Relaxed structures from a DFT study of interstitial H in amorphous In-Si oxide (In:Si = 14:1)

They can include metastable forms and reference structures, such as a clean host or a free molecule. Learned potentials proposed many of the starting structures, and made any amorphous part.

A periodic cell (HIn56O92Si4, charge +1), relaxed in r2SCAN:
153
Lattice="12.577 0 0 0 12.577 0 0 0 12.577" pbc="T T T"
In 10.981 0.447 0.06
H 1.972 1.971 0.053
In 0.108 3.668 0.106
Si 6.365 4.79 0.05
In 3.167 9.044 0.311
O 2.099 2.887 0.415
In 4.168 12.271 0.411
O 3.192 6.699 0.475
O 7.246 1.743 0.613
O 7.348 11.426 0.641
In 9.048 2.865 0.699
O 4.966 4.259 0.701
O 7.715 8.672 0.656
O 1.189 8.799 0.717
O 12.341 11.516 0.762
O 7.678 4.524 0.902
In 1.064 6.782 0.885
O 11.358 7.353 0.88
In 11.769 9.459 0.88
O 2.504 11.083 0.864
O 12.114 1.908 0.99
O 4.29 1.718 1.082
O 0.318 4.995 1.67
In 6.003 9.95 1.657
O 9.748 0.932 1.81
In 10.74 5.532 1.806
O 9.877 10.32 1.863
In 4.295 5.849 2.002
O 4.347 8.6 2.128
O 8.972 6.488 2.344
O 5.055 11.821 2.293
In 8.437 11.967 2.329
In 6.004 1.586 2.356
O 9.816 3.734 2.487
In 8.843 8.492 2.469
In 1.078 11.375 2.484
In 2.764 2.372 2.553
O 12.396 9.611 2.941
In 11.249 2.048 2.952
O 3.138 4.409 3.019
In 7.849 4.927 3.087
O 1.506 7.068 3.11
O 2.175 0.447 3.158
O 7.462 9.959 3.238
O 5.916 6.258 3.277
O 6.66 3.288 3.478
O 0.666 2.794 3.56
O 12.05 12.542 3.553
O 7.254 0.455 3.687
In 1.171 4.928 3.677
In 2.982 8.471 3.661
O 11.703 5.784 3.949
In 10.862 10.706 3.878
O 4.396 1.658 3.974
In 12.21 7.842 4.109
O 2.3 10.351 4.058
In 3.873 12.037 4.083
O 10.099 8.514 4.223
O 9.297 11.797 4.801
In 0.775 0.98 4.928
O 10.25 2.503 4.861
Si 5.569 6.595 4.858
O 3.993 7.114 4.934
O 8.579 5.562 5.025
In 8.498 1.367 5.089
In 5.305 3.155 5.116
In 7.281 10.721 5.2
O 5.116 10.807 5.212
In 10.596 4.998 5.529
O 6.511 7.698 5.59
O 1.774 5.233 5.745
O 5.772 5.179 5.667
O 11.853 10.438 5.71
In 8.783 7.665 5.831
O 0.927 8.107 5.754
O 2.404 12.306 5.856
O 1.701 2.531 6.058
In 1.384 10.349 6.129
O 7.06 2.463 6.267
O 12.037 0.713 6.581
Si 1.244 3.975 6.648
O 12.197 3.994 6.595
O 8.581 9.592 6.585
O 10.636 6.864 6.713
In 2.671 7.031 6.708
In 10.561 11.772 6.677
In 7.584 4.571 6.753
O 4.256 3.046 6.884
In 10.79 2.378 6.989
O 6.981 11.692 7.006
In 3.112 1.34 7.051
O 3.074 9.289 7.109
O 9.195 0.887 7.167
O 9.588 4.18 7.219
In 4.723 10.81 7.275
In 12.251 7.96 7.538
O 7.942 6.622 7.63
O 4.802 0.345 7.874
In 6.9 0.993 7.929
O 4.215 6.29 7.921
In 6.004 7.334 7.947
O 0.48 9.908 8.056
O 1.837 4.122 8.163
O 5.996 9.418 8.256
O 1.42 7.129 8.491
In 7.979 10.405 8.476
In 4.128 4.207 8.605
O 6.354 4.401 8.55
O 2.043 0.737 8.719
In 9.676 6.175 8.706
O 10.162 11.178 8.682
O 11.051 2.033 9.05
In 2.235 9.272 9.18
O 11.107 8.158 9.256
O 3.821 10.814 9.361
O 11.417 5.407 9.534
O 7.738 12.281 9.538
In 0.465 1.53 9.636
In 9.731 0.491 9.69
O 7.287 2.146 9.672
In 1.053 5.317 9.736
In 3.843 0.377 9.841
Si 7.218 3.75 9.777
O 8.691 4.39 9.774
In 11.652 10.171 9.784
O 4.227 2.485 9.933
O 5.867 7.405 10.098
In 10.583 3.692 10.429
In 5.331 9.657 10.357
O 3.226 4.905 10.503
O 7.575 9.572 10.501
O 0.333 3.351 10.634
O 9.211 6.814 10.738
O 0.94 9.967 10.7
O 12.086 12.549 10.704
O 3.422 8.463 10.768
O 6.392 4.137 11.146
In 4.208 6.573 11.122
In 11.189 7.156 11.216
O 5.312 12.562 11.278
O 9.772 2.009 11.454
O 0.497 6.222 11.519
In 7.486 7.524 11.451
In 7.295 0.421 11.574
O 2.546 0.623 11.587
O 10.713 9.412 11.633
O 9.41 12.081 11.597
In 1.204 11.653 11.793
In 3.928 3.032 11.86
In 8.785 10.195 12.151
O 4.951 10.044 12.394
O 10.658 4.419 12.479
O 6.021 6.383 12.523

A periodic cell (HIn56O92Si4, charge +1), relaxed in HSE06:
153
Lattice="12.577 0 0 0 12.577 0 0 0 12.577" pbc="T T T"
In 10.966 0.433 0.001
H 2.012 1.938 0.038
In 0.163 3.595 0.128
In 3.175 9.091 0.304
O 2.169 2.84 0.401
O 3.248 6.658 0.52
In 4.151 12.224 0.487
O 5.015 4.147 0.599
O 7.704 8.662 0.634
O 7.265 1.687 0.705
In 9.058 2.826 0.714
O 1.216 8.784 0.749
O 7.38 11.381 0.661
In 1.093 6.77 0.848
O 12.322 11.507 0.785
O 7.703 4.484 0.886
O 11.371 7.354 0.862
In 11.788 9.449 0.903
O 2.469 11.082 0.911
O 12.101 1.864 0.985
O 4.275 1.642 1.255
O 0.345 4.994 1.633
In 6.016 9.956 1.653
O 9.767 0.883 1.782
In 10.746 5.522 1.762
O 9.876 10.288 1.892
In 4.302 5.63 1.96
O 4.337 8.721 2.075
O 8.976 6.473 2.323
O 5.073 11.791 2.34
In 8.471 11.938 2.347
In 6.019 1.545 2.445
O 9.827 3.721 2.477
In 8.838 8.474 2.466
In 1.05 11.365 2.524
In 2.72 2.319 2.591
In 11.236 2 2.946
O 3.111 4.333 3.034
O 12.384 9.603 2.967
In 7.866 4.901 3.07
O 1.503 7.055 3.103
O 2.161 0.411 3.208
O 5.853 6.233 3.229
O 7.467 9.944 3.244
O 0.648 2.772 3.539
O 6.601 3.318 3.457
In 2.991 8.451 3.588
O 12.044 12.512 3.594
O 7.302 0.421 3.706
In 1.149 4.912 3.651
O 11.7 5.784 3.933
In 10.85 10.663 3.932
O 4.397 1.612 4.047
In 12.232 7.822 4.097
O 2.307 10.314 4.079
In 3.861 12.012 4.117
O 10.098 8.489 4.231
O 10.244 2.389 4.841
Si 5.542 6.576 4.818
O 3.98 7.134 4.908
O 9.307 11.752 4.861
In 0.753 0.976 4.951
O 8.585 5.568 5.003
In 8.51 1.299 5.142
In 5.291 3.138 5.133
In 7.273 10.703 5.216
O 5.122 10.825 5.256
In 10.601 5.071 5.548
O 6.507 7.663 5.537
O 5.768 5.159 5.619
O 1.749 5.246 5.709
In 8.763 7.667 5.828
O 0.899 8.122 5.768
O 11.848 10.464 5.757
O 2.378 12.307 5.887
O 1.705 2.551 6.025
In 1.383 10.35 6.138
O 7.055 2.451 6.237
O 12.177 3.991 6.523
O 12.054 0.752 6.627
Si 1.222 3.99 6.611
O 8.493 9.559 6.61
In 7.579 4.58 6.718
O 10.625 6.9 6.743
In 2.658 7.05 6.69
In 10.595 11.813 6.728
O 4.269 3.023 6.922
In 10.776 2.402 6.977
O 7.005 11.735 6.999
In 3.063 1.361 7.072
O 9.216 0.888 7.201
O 9.574 4.179 7.166
O 3.056 9.329 7.158
In 4.693 10.806 7.295
O 7.935 6.62 7.617
In 12.247 8.021 7.553
O 4.251 6.304 7.804
O 4.747 0.33 7.882
In 6.786 1.01 7.888
In 6.008 7.356 7.914
O 1.782 4.143 8.124
O 0.481 9.964 8.075
O 5.982 9.433 8.247
O 6.385 4.408 8.547
O 1.424 7.19 8.465
In 7.949 10.453 8.486
In 4.114 4.241 8.597
In 9.678 6.227 8.714
O 10.098 11.263 8.722
O 2.02 0.792 8.758
O 11.002 2.066 9.055
In 2.216 9.287 9.209
O 11.116 8.254 9.255
O 7.589 2.194 9.409
O 3.854 10.838 9.424
O 11.429 5.462 9.525
In 9.487 0.655 9.621
In 0.395 1.548 9.619
O 7.532 12.284 9.601
Si 7.329 3.754 9.702
In 1.071 5.362 9.717
O 8.748 4.494 9.783
In 11.642 10.27 9.79
In 3.816 0.382 9.852
O 4.173 2.523 9.922
O 5.848 7.431 10.082
O 3.169 5.076 10.306
In 5.329 9.599 10.344
In 10.621 3.741 10.453
O 7.565 9.575 10.501
O 0.306 3.365 10.641
O 9.246 6.906 10.725
O 0.936 10.001 10.706
O 12.138 12.556 10.739
O 3.432 8.479 10.815
O 6.53 3.914 11.127
In 4.199 6.564 11.143
In 11.229 7.232 11.183
In 7.489 7.514 11.426
O 5.234 0.49 11.463
O 9.754 2.04 11.453
O 0.534 6.352 11.46
O 9.365 12.098 11.543
O 2.592 0.567 11.635
In 7.274 0.328 11.699
O 10.741 9.465 11.652
In 1.194 11.659 11.836
In 4.16 2.622 11.939
In 8.808 10.176 12.124
O 6.068 6.258 12.384
O 4.942 10.202 12.351
O 10.723 4.392 12.493
Si 6.421 4.68 12.548

A periodic cell (HIn56O92Si4, charge +1), relaxed in r2SCAN:
153
Lattice="12.577 0 0 0 12.577 0 0 0 12.577" pbc="T T T"
In 10.994 0.48 0.002
Si 6.35 4.748 0.007
In 0.241 3.53 0.204
In 3.165 9.034 0.322
O 7.269 1.837 0.426
In 4.27 12.174 0.386
O 3.203 6.668 0.476
In 9.075 2.928 0.602
O 7.344 11.429 0.64
O 2.227 3.187 0.684
O 4.969 4.2 0.665
O 7.716 8.665 0.661
O 12.351 11.552 0.746
In 1.073 6.766 0.834
O 1.217 8.793 0.798
O 7.677 4.556 0.871
O 11.37 7.366 0.864
In 11.816 9.48 0.866
O 2.513 11.11 0.862
O 4.436 1.611 1.018
O 12.081 1.895 1.197
O 9.67 0.869 1.671
O 0.33 5.013 1.691
In 6.016 9.87 1.678
In 10.783 5.508 1.796
O 9.882 10.294 1.826
In 4.312 5.775 1.985
O 4.346 8.564 2.122
In 6.147 1.733 2.238
O 9.028 6.48 2.324
O 5.013 11.668 2.315
In 8.433 11.897 2.363
In 3.033 2.366 2.463
O 9.748 3.724 2.482
In 8.882 8.474 2.454
In 1.088 11.444 2.464
H 0.477 2.564 2.64
O 12.402 9.641 2.942
In 10.895 1.905 3.048
In 7.861 4.962 3.063
O 1.529 7.092 3.112
O 2.156 0.561 3.186
O 3.235 4.383 3.194
O 5.918 6.335 3.258
O 7.476 9.923 3.256
O 6.519 3.449 3.39
O 7.292 0.576 3.502
O 0.426 2.849 3.579
In 2.99 8.515 3.645
O 12.032 12.545 3.561
In 1.239 5.004 3.662
O 11.73 5.809 3.948
In 10.873 10.689 3.89
O 4.482 1.636 3.953
O 2.284 10.397 4.046
In 12.232 7.861 4.079
In 3.903 12.052 4.076
O 10.097 8.526 4.244
O 9.316 11.763 4.74
Si 5.568 6.659 4.837
In 0.779 0.956 4.918
O 10.025 2.33 4.907
O 3.994 7.175 4.944
O 8.582 5.633 5.01
In 5.271 3.227 5.086
In 8.292 1.149 5.246
In 7.175 10.609 5.226
O 5.045 10.721 5.261
In 10.605 5.128 5.548
O 6.511 7.78 5.57
O 5.771 5.249 5.655
O 1.776 5.26 5.744
O 11.84 10.459 5.746
In 8.77 7.719 5.848
O 0.899 8.129 5.756
O 1.735 2.568 5.935
O 2.44 12.295 5.876
In 1.363 10.346 6.125
O 7.03 2.575 6.273
O 7.138 12.296 6.369
O 12.192 3.982 6.455
O 12.063 0.766 6.565
Si 1.237 3.976 6.603
O 8.503 9.662 6.636
In 7.582 4.619 6.721
O 10.614 6.939 6.742
In 2.677 7.041 6.708
In 10.576 11.835 6.678
In 10.768 2.431 6.946
O 4.266 3.064 6.897
In 3.107 1.376 7.025
O 3.024 9.247 7.119
O 9.606 4.268 7.202
In 4.525 10.778 7.278
O 9.299 0.931 7.358
O 7.92 6.682 7.638
In 12.242 8.018 7.555
O 4.789 0.293 7.842
In 6.793 1.054 7.91
O 4.252 6.322 7.913
In 5.994 7.457 7.937
O 1.77 4.072 8.138
O 0.498 9.954 8.082
O 6.04 9.598 8.209
O 6.416 4.353 8.544
O 1.417 7.152 8.473
In 4.187 4.22 8.626
In 8.093 10.361 8.577
O 2.073 0.799 8.71
In 9.66 6.165 8.711
O 10.182 11.228 8.694
O 11.123 2.148 9.018
In 2.187 9.24 9.239
O 11.084 8.26 9.25
O 3.741 10.801 9.342
O 7.627 12.237 9.355
O 11.456 5.468 9.512
In 9.622 0.645 9.558
In 0.487 1.615 9.59
O 7.434 2.116 9.662
In 1.09 5.352 9.734
In 3.876 0.374 9.817
Si 7.301 3.734 9.771
O 8.772 4.38 9.778
In 11.671 10.265 9.808
O 4.296 2.483 9.965
O 5.852 7.529 10.075
In 10.705 3.749 10.448
O 3.213 4.954 10.416
In 5.348 9.799 10.369
O 7.606 9.591 10.532
O 12.186 0.067 10.737
O 0.422 3.394 10.702
O 9.215 6.841 10.732
O 3.408 8.483 10.791
O 0.933 10.025 10.757
O 6.458 4.129 11.104
In 4.212 6.596 11.106
In 11.199 7.242 11.183
O 5.388 12.297 11.152
O 9.891 2.035 11.416
O 0.549 6.43 11.424
In 7.473 7.536 11.445
In 7.303 0.376 11.528
O 9.368 12.125 11.457
O 2.727 0.624 11.584
O 10.724 9.472 11.641
In 1.265 11.751 11.801
In 3.696 2.894 11.878
In 8.814 10.231 12.186
O 4.965 9.991 12.422
O 10.762 4.375 12.513
O 5.999 6.349 12.452

A periodic cell (HIn56O92Si4, charge +1), relaxed in HSE06:
153
Lattice="12.577 0 0 0 12.577 0 0 0 12.577" pbc="T T T"
In 10.995 0.496 0.005
In 0.24 3.538 0.213
In 3.166 9.065 0.329
In 4.263 12.185 0.393
O 7.291 1.807 0.478
O 3.22 6.673 0.506
In 9.071 2.931 0.613
O 4.967 4.198 0.62
O 7.729 8.669 0.64
O 7.372 11.415 0.639
O 2.218 3.151 0.686
In 1.078 6.776 0.817
O 11.362 7.373 0.848
O 1.21 8.794 0.752
O 12.348 11.554 0.759
O 7.665 4.548 0.878
In 11.814 9.483 0.868
O 2.504 11.123 0.872
O 4.438 1.615 1.055
O 12.063 1.919 1.204
O 9.691 0.853 1.681
O 0.323 5.037 1.68
In 6.02 9.901 1.661
In 10.772 5.519 1.783
O 9.885 10.285 1.849
In 4.288 5.688 1.979
O 4.334 8.657 2.113
In 6.151 1.706 2.272
O 9.018 6.483 2.332
O 5.022 11.694 2.31
In 8.451 11.893 2.352
In 3.019 2.345 2.478
O 9.748 3.73 2.477
In 8.876 8.477 2.451
In 1.084 11.441 2.477
H 0.461 2.568 2.636
O 12.4 9.638 2.94
In 10.895 1.904 3.048
In 7.862 4.949 3.063
O 1.524 7.102 3.108
O 2.161 0.548 3.199
O 3.184 4.359 3.17
O 5.861 6.307 3.243
O 7.469 9.923 3.249
O 6.521 3.435 3.397
O 7.323 0.553 3.514
O 0.426 2.848 3.572
In 2.999 8.502 3.628
O 12.045 12.541 3.569
In 1.216 5.013 3.655
In 10.88 10.684 3.9
O 4.485 1.628 3.963
O 11.725 5.825 3.951
In 12.236 7.867 4.079
O 2.292 10.378 4.051
In 3.901 12.042 4.075
O 10.094 8.518 4.247
Si 5.546 6.626 4.829
O 9.335 11.737 4.772
In 0.779 0.955 4.923
O 10.031 2.284 4.901
O 3.981 7.17 4.942
O 8.586 5.628 5.007
In 5.295 3.183 5.111
In 7.188 10.631 5.212
In 8.313 1.125 5.262
O 5.063 10.766 5.28
O 5.768 5.211 5.63
In 10.61 5.16 5.559
O 6.5 7.731 5.559
O 1.762 5.26 5.733
O 11.864 10.495 5.74
In 8.756 7.71 5.846
O 0.883 8.123 5.763
O 1.73 2.568 5.941
O 2.426 12.297 5.882
In 1.369 10.333 6.122
O 7.045 2.56 6.278
O 12.181 3.983 6.431
O 7.167 12.288 6.392
O 12.076 0.792 6.568
Si 1.225 3.978 6.593
O 8.443 9.63 6.636
In 7.581 4.616 6.712
In 2.676 7.039 6.708
In 10.617 11.858 6.688
O 10.603 6.948 6.764
In 10.769 2.44 6.945
O 4.267 3.041 6.915
In 3.084 1.373 7.041
O 3.02 9.263 7.128
O 9.601 4.263 7.175
In 4.53 10.778 7.285
O 9.331 0.924 7.357
O 7.916 6.668 7.636
In 12.254 7.998 7.567
O 4.779 0.291 7.851
In 6.779 1.043 7.909
O 4.275 6.318 7.861
In 5.999 7.458 7.926
O 1.739 4.083 8.128
O 0.497 9.932 8.072
O 6.028 9.589 8.207
O 6.422 4.35 8.543
O 1.428 7.153 8.466
In 4.19 4.224 8.624
In 8.075 10.38 8.556
O 2.075 0.833 8.742
In 9.654 6.151 8.71
O 10.193 11.227 8.691
O 11.116 2.147 9.026
In 2.189 9.263 9.239
O 11.124 8.247 9.269
O 3.765 10.804 9.354
O 7.628 12.239 9.352
In 9.605 0.652 9.55
O 11.444 5.462 9.514
In 0.48 1.639 9.605
O 7.467 2.114 9.612
In 1.088 5.361 9.73
In 3.885 0.382 9.827
Si 7.321 3.723 9.751
O 8.784 4.382 9.762
In 11.667 10.238 9.795
O 4.264 2.504 9.988
O 5.835 7.55 10.068
O 3.209 5.017 10.358
In 5.339 9.758 10.359
In 10.704 3.748 10.461
O 7.606 9.596 10.513
O 0.411 3.408 10.716
O 9.212 6.86 10.71
O 0.936 10.092 10.719
O 12.209 0.134 10.792
O 3.39 8.489 10.806
O 6.506 4.068 11.108
In 4.201 6.609 11.122
In 11.193 7.231 11.185
O 5.393 12.39 11.191
O 9.875 2.049 11.431
O 0.536 6.423 11.421
In 7.474 7.546 11.425
O 9.365 12.138 11.454
In 7.316 0.373 11.562
O 2.746 0.606 11.597
O 10.728 9.486 11.643
In 1.255 11.771 11.821
In 3.7 2.829 11.912
In 8.817 10.229 12.159
O 6.021 6.325 12.387
O 4.963 10.022 12.399
O 10.76 4.382 12.517
Si 6.362 4.733 12.558

A periodic cell (HIn56O92Si4, charge +1), relaxed in r2SCAN:
153
Lattice="12.577 0 0 0 12.577 0 0 0 12.577" pbc="T T T"
In 0.438 3.533 0.171
In 3.188 9.033 0.317
In 4.189 12.199 0.438
O 5.015 4.106 0.631
O 3.236 6.642 0.552
O 7.731 8.637 0.645
O 7.226 1.641 0.655
In 8.993 2.772 0.732
O 2.362 3.371 0.711
O 7.387 11.357 0.65
O 1.226 8.77 0.784
O 12.354 11.536 0.769
O 12.017 1.969 0.946
O 7.686 4.461 0.914
In 1.084 6.746 0.888
O 11.359 7.373 0.903
In 11.81 9.467 0.899
O 2.501 11.071 0.864
O 4.269 1.599 1.159
O 0.232 4.977 1.639
In 6.029 9.91 1.663
O 9.762 0.875 1.783
In 10.749 5.538 1.859
O 9.903 10.294 1.855
In 4.252 5.542 1.989
O 4.343 8.697 2.119
O 8.955 6.458 2.338
O 5.093 11.776 2.32
In 8.459 11.925 2.348
In 5.983 1.516 2.406
O 9.848 3.697 2.433
In 8.877 8.467 2.451
In 1.084 11.355 2.5
In 2.755 2.329 2.557
In 11.231 2.021 2.948
O 12.409 9.602 2.966
In 7.802 4.916 3.073
O 1.51 6.999 3.115
O 2.165 0.416 3.192
O 5.858 6.213 3.235
O 7.501 9.935 3.236
O 3.231 4.3 3.306
O 0.641 2.772 3.537
O 6.599 3.282 3.451
In 2.992 8.427 3.62
O 12.041 12.525 3.558
O 7.272 0.411 3.697
In 1.174 4.88 3.692
In 10.868 10.681 3.901
O 4.395 1.586 4.029
O 11.709 5.761 3.96
In 12.228 7.818 4.11
O 2.307 10.309 4.064
In 3.875 11.988 4.096
O 10.115 8.481 4.219
O 10.228 2.459 4.846
Si 5.561 6.584 4.821
O 9.307 11.772 4.818
In 0.77 0.962 4.928
O 3.997 7.125 4.942
O 8.58 5.537 5.006
In 8.482 1.336 5.106
In 5.219 3.19 5.083
In 7.279 10.68 5.198
O 5.118 10.754 5.22
In 10.593 5 5.546
O 6.537 7.679 5.527
O 5.775 5.178 5.651
O 11.847 10.412 5.74
O 1.743 5.239 5.774
In 8.778 7.646 5.825
O 0.921 8.106 5.761
O 2.397 12.281 5.868
O 1.71 2.536 6.025
In 1.392 10.335 6.131
O 7.023 2.447 6.226
O 12.04 0.7 6.585
O 12.184 3.96 6.566
O 8.584 9.57 6.59
Si 1.231 3.961 6.654
In 7.579 4.542 6.725
O 10.637 6.86 6.728
In 2.674 7.031 6.709
In 10.56 11.76 6.696
O 4.269 3.035 6.916
In 3.103 1.338 7.032
In 10.788 2.36 6.972
O 6.989 11.683 6.982
O 3.065 9.276 7.134
O 9.193 0.875 7.19
O 9.58 4.148 7.201
In 4.714 10.77 7.276
In 12.235 8.004 7.538
O 7.956 6.611 7.637
O 4.776 0.314 7.855
In 6.826 0.984 7.872
O 4.229 6.261 7.889
In 6.009 7.301 7.944
O 0.483 9.941 8.078
O 1.788 4.07 8.179
O 6.004 9.389 8.246
O 1.412 7.168 8.484
In 7.974 10.399 8.474
In 4.144 4.186 8.643
O 6.407 4.374 8.56
O 2.047 0.747 8.712
In 9.704 6.202 8.73
O 10.119 11.24 8.708
O 11.058 2.022 9.047
O 11.06 8.228 9.24
In 2.229 9.255 9.211
O 3.837 10.786 9.376
O 7.603 2.151 9.466
O 11.47 5.43 9.518
O 7.58 12.24 9.544
In 9.519 0.622 9.602
In 0.467 1.523 9.631
Si 7.355 3.728 9.726
In 1.093 5.364 9.727
In 3.85 0.355 9.826
O 8.79 4.452 9.773
In 11.668 10.285 9.781
O 4.259 2.477 9.975
O 5.863 7.389 10.097
In 5.339 9.598 10.347
In 10.685 3.682 10.404
O 3.173 4.959 10.414
O 7.61 9.524 10.495
O 0.321 3.348 10.697
O 0.948 9.98 10.729
O 12.143 12.531 10.715
O 3.425 8.424 10.802
O 9.284 6.768 10.87
O 6.567 3.948 11.134
In 4.212 6.522 11.171
In 11.275 7.29 11.191
O 5.285 0.042 11.314
In 7.492 7.488 11.447
O 9.819 2.068 11.486
O 0.544 6.338 11.484
O 9.38 12.101 11.523
In 7.269 0.291 11.64
O 2.593 0.661 11.569
O 10.766 9.465 11.634
In 1.241 11.691 11.809
In 3.778 2.753 11.941
H 9.731 5.33 12.003
In 8.823 10.169 12.132
O 10.379 4.687 12.377
O 6.057 6.247 12.429
O 4.977 10.05 12.375
In 10.979 0.437 12.571
Si 6.398 4.656 12.572

A periodic cell (HIn56O92Si4, charge +1), relaxed in HSE06:
153
Lattice="12.577 0 0 0 12.577 0 0 0 12.577" pbc="T T T"
In 0.452 3.498 0.188
In 3.182 9.051 0.317
O 3.241 6.632 0.549
In 4.189 12.19 0.456
O 5.012 4.11 0.593
O 7.749 8.635 0.629
O 7.247 1.606 0.688
In 8.985 2.762 0.747
O 2.366 3.294 0.7
O 7.404 11.337 0.65
O 1.219 8.764 0.75
O 12.351 11.534 0.779
O 7.666 4.445 0.93
In 1.082 6.748 0.859
O 11.354 7.381 0.898
In 11.812 9.469 0.907
O 2.492 11.072 0.879
O 12.006 1.965 0.958
O 4.292 1.584 1.201
O 0.23 4.984 1.606
In 6.03 9.911 1.66
O 9.772 0.859 1.786
In 10.74 5.54 1.839
O 9.905 10.287 1.888
In 4.243 5.51 1.97
O 4.333 8.714 2.105
O 5.09 11.758 2.328
In 8.47 11.916 2.336
In 6.004 1.505 2.432
O 9.86 3.697 2.414
O 8.953 6.458 2.351
In 8.876 8.467 2.455
In 1.081 11.361 2.513
In 2.764 2.318 2.573
In 11.226 2.012 2.952
O 12.411 9.604 2.967
In 7.796 4.915 3.078
O 1.498 7.008 3.098
O 2.175 0.411 3.207
O 5.825 6.186 3.233
O 7.49 9.92 3.238
O 3.18 4.303 3.253
O 0.635 2.769 3.535
O 6.612 3.271 3.464
In 2.992 8.414 3.599
O 12.058 12.518 3.572
O 7.304 0.392 3.698
In 1.155 4.88 3.672
In 10.874 10.674 3.916
O 4.413 1.578 4.04
O 11.706 5.767 3.952
In 12.234 7.818 4.097
O 2.318 10.292 4.069
In 3.875 11.982 4.102
O 10.119 8.472 4.226
O 10.222 2.4 4.833
Si 5.534 6.546 4.822
In 0.772 0.97 4.932
O 3.978 7.112 4.93
O 9.324 11.745 4.855
O 8.582 5.546 5.008
In 8.498 1.291 5.133
In 5.266 3.131 5.124
In 7.282 10.688 5.199
O 5.129 10.795 5.249
O 6.508 7.628 5.542
In 10.599 5.044 5.556
O 5.773 5.133 5.631
O 11.864 10.449 5.743
O 1.733 5.239 5.753
In 8.762 7.638 5.827
O 0.902 8.101 5.763
O 2.388 12.283 5.879
O 1.716 2.539 6.027
In 1.394 10.324 6.126
O 7.047 2.428 6.239
O 12.178 3.961 6.527
O 12.06 0.736 6.594
Si 1.222 3.966 6.637
O 8.507 9.534 6.592
In 7.581 4.55 6.726
O 10.626 6.874 6.75
In 2.67 7.025 6.704
In 10.605 11.797 6.708
O 4.274 3.007 6.939
In 10.785 2.377 6.964
O 7.023 11.715 6.974
In 3.081 1.333 7.055
O 3.056 9.29 7.142
O 9.23 0.875 7.199
O 9.578 4.148 7.164
In 4.697 10.775 7.286
In 12.244 7.998 7.547
O 7.949 6.602 7.644
O 4.256 6.265 7.835
O 4.768 0.309 7.872
In 6.811 0.982 7.883
In 6.01 7.332 7.925
O 0.482 9.928 8.071
O 1.76 4.09 8.163
O 5.994 9.413 8.246
O 1.42 7.175 8.468
In 7.962 10.422 8.462
In 4.142 4.194 8.637
O 6.412 4.359 8.562
In 9.7 6.201 8.733
O 10.134 11.245 8.704
O 2.049 0.791 8.752
O 11.045 2.033 9.051
In 2.226 9.273 9.211
O 11.088 8.229 9.253
O 7.63 2.15 9.431
O 3.842 10.796 9.386
O 11.461 5.42 9.506
In 9.512 0.628 9.595
In 0.443 1.544 9.635
O 7.582 12.247 9.554
Si 7.372 3.717 9.713
In 1.082 5.383 9.717
In 3.856 0.363 9.843
O 8.801 4.45 9.752
In 11.668 10.269 9.774
O 4.23 2.498 9.999
O 5.847 7.424 10.086
O 3.166 5.036 10.341
In 5.328 9.599 10.346
In 10.683 3.689 10.42
O 7.604 9.539 10.485
O 0.307 3.352 10.719
O 0.95 10.031 10.702
O 12.158 12.574 10.748
O 9.272 6.793 10.841
O 3.416 8.442 10.811
O 6.616 3.902 11.14
In 4.206 6.542 11.167
In 11.258 7.294 11.198
O 5.286 0.112 11.351
In 7.485 7.505 11.426
O 9.817 2.087 11.508
O 0.532 6.374 11.458
O 9.378 12.111 11.523
O 2.631 0.618 11.6
O 10.768 9.475 11.642
In 7.274 0.274 11.662
In 1.233 11.701 11.827
In 3.813 2.678 11.977
H 9.704 5.356 11.984
In 8.825 10.167 12.111
O 10.359 4.731 12.36
O 6.074 6.226 12.37
O 4.974 10.068 12.371
In 10.976 0.443 12.573
Si 6.407 4.642 12.552
